C$_2$Mo$_2$NNb in Amm2 was studied in PET-OMat-S (machine-learned potential), where its lowest optical-branch frequency at the BZ center (negative for an imaginary mode) equals 239.0 cm-1.

Within r²SCAN, GdOBr in P4/nmm is found to have a lowest optical-branch frequency at the BZ center (negative for an imaginary mode) of -181.6 cm-1.

SrCdCu4O6 in Pmm2 (+3.6% biaxial strain in the (001) plane) was studied in GGA-PBEsol, where its lowest optical-branch frequency at the BZ center (negative for an imaginary mode) equals 52.27 cm-1.

Within PET-OMat-S (machine-learned potential), Ni$_3$Sb in I4/mmm is found to have a lowest optical-branch frequency at the BZ center (negative for an imaginary mode) of 137.9 cm-1.